First-principles data

r2SCAN+rVV10 run on single Ru adatom on the W(110) surface alloy with 25 at.% Sb in the outermost layer (remark: the adatom is metastable, as it's lower once it enters or rearranges the surface; the adatom is partly embedded, or the surface buckles under it; the added element's arrangement is assumed) finished: d(ad–W), shortest, most stable site = 2.39 Å, perpendicular height over the clean surface's highest atom, in the most favorable site = 0.64 Å, Bader charge at the most stable site = -0.66 e, unsigned Hirshfeld spin moment of the adatom in its ground-state adsorption site = 0.00 μB